crystal	case	method	remark	pairing energy for Al(Hf)⁺¹ + Ta(Hf)⁺¹ -> (Al(Hf)–Ta(Hf))⁺² (> 0 is attractive) [eV]
baddeleyite-type HfO₂	Al(Hf)-Ta(Hf) complex	PBE0	the host may rearrange around Al_Hf–Ta_Hf(+2); the host may rearrange around Al_Hf(+1)	-0.07